First-principles data

DFT-PBEsol run on IrGe in P63/mmc finished: R at 589 nm = 64.31 %, refractive index n (λ = 589 nm) = 2.055, optical extinction coefficient at a wavelength of 589 nm = 3.701, refractive index n (λ = 193 nm) = 2.158, optical extinction coefficient at a wavelength of 193 nm = 2.732
LAK run on CrN in #62 finished: R at 589 nm = 54.93 %, refractive index n (λ = 589 nm) = 3.350, optical extinction coefficient at a wavelength of 589 nm = 3.288, refractive index n (λ = 193 nm) = 2.585, optical extinction coefficient at a wavelength of 193 nm = 1.944; vs lab value: CrN (Fm-3m): refractive index 2.466 (film, at 564 nm)
DFT-r2SCAN run on NbCo4Cu in F-43m finished: R at 589 nm = 59.60 %, refractive index n (λ = 589 nm) = 3.334, refractive index n (λ = 193 nm) = 0.870
DFT-PBEsol run on Sr2MnZnO2SeS in #156, periodic 2/2 multilayer finished: R at 589 nm = 19.20 %, refractive index n (λ = 589 nm) = 2.556, optical extinction coefficient at a wavelength of 589 nm = 0.087, refractive index n (λ = 193 nm) = 2.234, optical extinction coefficient at a wavelength of 193 nm = 1.427
MS-PBEl run on AlGaSnBi2 in P4/nmm, 1 + 1 superlattice finished: R at 589 nm = 82.23 %, refractive index n (λ = 589 nm) = 1.972, optical extinction coefficient at a wavelength of 589 nm = 5.962, refractive index n (λ = 193 nm) = 0.351, optical extinction coefficient at a wavelength of 193 nm = 2.075
DFT-r2SCAN run on LaRuIrAsSi in #99, periodic 1/1 multilayer finished: R at 589 nm = 42.26 %, refractive index n (λ = 589 nm) = 3.348, optical extinction coefficient at a wavelength of 589 nm = 2.071, refractive index n (λ = 193 nm) = 2.084, optical extinction coefficient at a wavelength of 193 nm = 2.021
LAK run on ZrNb2N in #129 finished: R at 589 nm = 56.76 %, refractive index n (λ = 589 nm) = 2.573, optical extinction coefficient at a wavelength of 589 nm = 3.322, refractive index n (λ = 193 nm) = 1.452, optical extinction coefficient at a wavelength of 193 nm = 2.152
rev-vdW-DF2 run on GeSeS in #115, periodic 2/2 multilayer finished: R at 589 nm = 27.97 %, refractive index n (λ = 589 nm) = 3.216, optical extinction coefficient at a wavelength of 589 nm = 0.288, refractive index n (λ = 193 nm) = 1.759, optical extinction coefficient at a wavelength of 193 nm = 1.919